PBE+D2 predicts that an atomically thin sheet of monoclinic ZnPTe<sub>3</sub> (space group C2/m, no. 12) (2-layer slab) has a CBM depth below vacuum of 4.41 eV.
PBEsol predicts that the monoclinic In<sub>2</sub>Ga<sub>2</sub>AlP<sub>5</sub>(010) surface (space group Cm, no. 8) (5.9-Å-thick slab) has a CBM depth below vacuum of 4.92 eV.
PBEsol gives a (110) thin film of GaP (thickness ~10 Å, As replacing the outermost P atoms) a CBM depth below vacuum of 4.29 eV.
LAK predicts that an atomically thin sheet of trigonal ZrSn<sub>3</sub>Se<sub>8</sub> (space group P-3m1, no. 164) (2-layer slab) has a CBM depth below vacuum of 5.58 eV.